Within GGA-PBEsol, monoclinic ordered Sr0.5Ca0.5O2 (C2, No. 5) (+3% biaxial strain in the (001) plane) is found to have a wavenumber of the lowest-lying optical phonon at the Brillouin zone centre (negative if imaginary) of 130.0 cm⁻¹, a direction-averaged lattice contribution to the thermal conductivity at 300 K of 4.286 W/mK and a κl,avg (300 K, no isotope scattering) of 4.298 W/mK.
monoclinic MgZn5S4Te2 (Cm, No. 8) (on the lattice of CdZn5S4Te2) was studied in GGA-PBEsol, where its theoretical band gap equals 0.94 eV.
trigonal PbZnSeTe (P3m1, No. 156) (on the lattice of CdZnSeTe) was studied in GGA-PBEsol, where its wavenumber of the lowest-lying optical phonon at the Brillouin zone centre (negative if imaginary) equals -35.59 cm⁻¹.
monoclinic In4NP3 (Cm, No. 8) (on the lattice of In4NAs3) was studied in r²SCAN, where its average nearest-neighbor distance equals 2.418 Å and its ⟨d⟩ from the P site to its 4 NNs equals 2.603 Å.
Within SevenNet-0 (machine-learned potential), Cu2Zn3O5 (R3m) (on the lattice of Cd2Zn3O5) is found to have a wavenumber of the lowest-lying optical phonon at the Brillouin zone centre (negative if imaginary) of 49.40 cm⁻¹.
Within PBE0, monoclinic ordered Ge0.2Si0.8 (C2/m, No. 12) is found to have a theoretical smallest direct gap of 2.127 eV.
HfTiMoZn (P4mm) was studied in HSE, where its theoretical band gap equals 0.00 eV.
Within GGA-PBEsol, tetragonal SrLaS2F (P4/nmm, No. 129) (remark: doubtful: the gap is so narrow that the bands may be inverted) is found to have a hole effective mass (harmonic mean over directions) of 1.167 m_0.
orthorhombic CsKAuBi (Ama2, No. 40) was studied in WC (remark: doubtful: it includes the strain energy of another functional's geometry), where its formation energy referenced to the Cmcm phases of Cs2AuBi and K2AuBi equals 12.53 meV per atom.
Within GGA-PBEsol, tetragonal Ta3Ru (P4/mmm, No. 123) is found to have a wavenumber of the lowest-lying optical phonon at the Brillouin zone centre (negative if imaginary) of 116.8 cm⁻¹.
Within AM05, orthorhombic K2Li2TiSe4 (C222, No. 21) is found to have a volume of 27.5 Å³/atom.
Hg3Ga3TeSe2I3 (P31m) was studied in rVV10, where its volume equals 32.2 Å³/atom.